orthorhombic PdAuSn8 in #21, (001) biaxial strain, ε = +1% by AM05 (remark: doubtful: the k-mesh, or the interpolation on it, may be too coarse) -> electronic density of states near the Fermi level (within about 0.2 eV) 0.403 states/eV per atom
hexagonal Eu3MnFeC6 in #176 by PBE+U -> E_form -0.03 eV per atom